{"formula": "rhombohedral GeBi₂Te₄", "sg": "R3̄m, no. 166", "case": "two-dimensional structure, 2 layers", "xc": "optB88-vdW", "electron affinity χ [eV]": 4.54}
{"formula": "monoclinic CoHgPd₂O₄", "sg": "C2/m, no. 12", "xc": "GGA-PBE", "remark": "doubtful: it includes the strain energy of another functional's geometry", "E_f [eV/atom]": -0.37}
{"formula": "chalcopyrite copper indium selenide(110) surface", "case": "8.3 Å film", "xc": "PBE+D3", "remark": "doubtful: it includes the strain energy of another functional's geometry", "surface energy σ [J/m^2]": 0.56}
{"formula": "Pd5Au3", "sg": "I4/mmm", "xc": "WC", "atomic volume [Å^3/atom]": 15.6}
{"formula": "monoclinic W₂SSe₃", "sg": "P2/m, no. 10", "case": "two-dimensional structure, 2 layers", "xc": "PBE+D3(BJ)", "harmonic mean of the directional hole effective masses [m0]": 1.193}
{"formula": "monoclinic Ge₃SSeTe(010) surface", "sg": "Cm, no. 8", "case": "4.0 Å film", "xc": "rev-vdW-DF2", "valence band maximum below the vacuum level [eV]": 5.19}
{"formula": "trigonal Pb₃S₂Se(112̄0) surface", "sg": "P3̄m1, no. 164", "case": "8.6 Å film", "xc": "LDA", "remark": "doubtful: it includes the strain energy of another functional's geometry", "surface energy σ [J/m^2]": 0.44}
{"formula": "KRbCu2Cl3Br3", "sg": "Cm", "xc": "PET-OMat-S (machine-learned potential)", "frequency of the highest optical mode at Γ in the computed cell [cm⁻¹]": 276.4}
{"formula": "monoclinic MoW₂Ge₃Si₃", "sg": "Cm, no. 8", "xc": "rev-vdW-DF2", "remark": "doubtful: it includes the strain energy of another functional's geometry", "E_f [eV/atom]": -0.17}
{"formula": "monoclinic InAgI₄", "sg": "P2/m, no. 10", "case": "two-dimensional structure, 2 layers", "xc": "r²SCAN+rVV10", "computed VBM–CBM gap [eV]": 0.83}
{"formula": "cubic Na₃AsSe₃", "sg": "P2₁3, no. 198", "case": "P(As) center, 1 in 4", "xc": "GGA-PBEsol", "substitution energy E_sub [eV]": 0.09}
{"formula": "LaOBiSe₂", "case": "two-dimensional structure", "xc": "GGA-PBE", "E_f [eV/atom]": -1.73}
{"formula": "hexagonal gallium(II) telluride", "case": "two-dimensional structure, 4 layers", "xc": "vdW-DF-cx", "electron affinity χ [eV]": 4.38}
{"formula": "marcasite-type iron diphosphide(010) surface", "sg": "Pnnm, no. 58", "case": "8.5 Å film", "xc": "PW91", "remark": "doubtful: it includes the strain energy of another functional's geometry", "surface energy σ [J/m^2]": 1.70}
{"formula": "monoclinic CDP", "sg": "P2₁/m, no. 11", "xc": "r²SCAN", "computed VBM–CBM gap [eV]": 5.68}
{"formula": "tetragonal Zn₂FeNb(110) surface", "sg": "P4/mmm, no. 123", "case": "7.7 Å film", "xc": "GGA-PBE", "N(E) within ~0.2 eV of EF [states/eV per atom]": 0.643, "spin polarisation of the electronic states near the Fermi level [%]": -19.03, "largest atomic spin magnetic moment [μ_B]": 2.456}